First-principles data

When an O atom (neighbours Ga at 1.84 Å (which has 4 O), Ga at 1.96 Å (4 O), In at 2.08 Å (4 O)) in low-density amorphous InGaZnO4 (4.75 g/cm³) (defect-free, quenched sample 6, 1 eV broadening, energy scale calibrated to ZnO's measured peak) is calculated with LAK with a full core hole on r²SCAN geometries (remark: such values missed their lab check; a learned potential made the glass), the onset of the O K-edge absorption (where the cross-section reaches 0.25 Mb) is 531.97 eV, the centroid of the O K-edge absorption (over 528 to 548 eV) is 538.48 eV, the peak energy of the O K-edge absorption (1st of 2 peaks) is 533.3 eV and the peak energy of the O K-edge absorption (2nd of 2 peaks) is 536.4 eV.